Calculated properties

We ran r2SCAN meta-GGA on the B–Y complex (B_Al–Y_Al) in AlN (charge 0) (remark: such values missed their lab check, which had only other elements) and found that its Al 2p ΔBE (initial state, defective minus perfect crystal, 2-atom average at 2.6 Å from the defect center) is 0.10 eV, its Al 2p ΔBE (initial state, defective minus perfect crystal, 2-atom average at 3.0 Å from the defect center) is -0.46 eV, its defect-induced change in the 2p binding energy of one aluminum atom 3.3 Å from the center of the defect (initial-state model, relative to the perfect crystal) is 0.38 eV, its Al 2p ΔBE (initial state, defective minus perfect crystal, 2-atom average at 3.8 Å from the defect center) is 0.17 eV and its defect-induced change in the 2p binding energy of one aluminum atom 4.2 Å from the center of the defect (initial-state model, relative to the perfect crystal) is 0.13 eV.